First-principles data

Calculations on the (0 1 0) C18H20CuN4O6 surface (space group P-1, #2) (H-terminated, with O (out of COH), N, H, C, CH (out of COH), CH, C and C beneath) with r²SCAN+rVV10 yield a calculated gap at face of 1.73 eV.

Calculations on the (101) surface of Zr2Ti2GeSi (space group P4mm) (ending in Zr over Zr and Ti) with DFT-r2SCAN yield a work function of 3.4 eV.

Calculations on olivine Mg2SiO4 with r²SCAN with HSE06 band edges (remark: only lower bounds) yield a p type limit above valence band of 0.77 eV and a n type limit below conduction band of 0.63 eV.

With DFT-HSE06, we obtain for the (001) surface of RbLiBr2 (space group Cmcm) (ending in half a plane of RbLiBr over Br, from the bulk band edges) an electron affinity of 0.8 eV.

With r²SCAN+rVV10, we obtain for the (0 1 0) Ba3GaO surface (space group Pnma, #62) (terminated by half a plane of Ba, with O beneath and, on the other side, terminated by half a plane of Ba, with BaGa beneath) a mean surface energy of 0.72 J/m² and a mean tensile surface stress averaged over directions of 0.2 N/m.

With DFT-HSE06, we obtain for an aluminum-site vacancy (V(Al)) in Cu2InAlS4 (space group I-42m, #121) a transition level above valence band (-1/-2) of 0.90 eV, a transition level below conduction band (-1/-2) of 0.86 eV, a transition level above valence band (-2/-3) of 1.35 eV and a transition level below conduction band (-2/-3) of 0.41 eV.

With r²SCAN with HSE06 band edges, we obtain for substitutional nitrogen on the oxygen site (N(O)) in SrLaInO4 (space group Pca2_1, #29) (site 4a at 0.03 0.95 0.69) (remark: further charges may be stable) a unpaired electrons (charge +3) of 0.00, a unpaired electrons (charge 0) of 1 and a unpaired electrons (charge -1) of 0.00.

Calculations on Al on Si's site in K6Si2O7 (space group P21/c) (in the growth that favours it most) with r²SCAN with HSE06 band edges (remark: further charges may be stable) yield a formation energy with Fermi level in mid gap of 0.12 eV.

Calculations on MnSc2Se4 (space group Fd-3m) with DFT-r2SCAN yield a volume of 25 Å³/atom.

Calculations on Cd vacancy in Ag2CdZn3Ga2S8 (space group P1) with r²SCAN with HSE06 band edges (remark: further charges may be stable) yield a unpaired electrons (charge +2) of 0.00, a unpaired electrons (charge -1) of 1 and a unpaired electrons (charge -2) of 0.00.

With DFT-r2SCAN, we obtain for the (1 1 1) RuGa3 surface (space group P4_2/mnm, #136) (terminated by 2 Ga, with Ru beneath) a work function of 4.5 eV.

Calculations on a random alloy of CdSn0.233Si0.767P2 (space group I-42d, #122) with DFT-HSE06 yield a calculated band gap of 2.0 eV.